Computed values

crystal, symmetry, case, method, result
Ag₄CuNCl₂, Immm, -, PET-OMat-S (machine-learned potential), lowest optical phonon at the zone centre (negative if imaginary) -48.77 cm⁻¹
pyrite-type SiN₂, -, [111] axis strained uniaxially by +1%, N12, static dielectric constant 11.3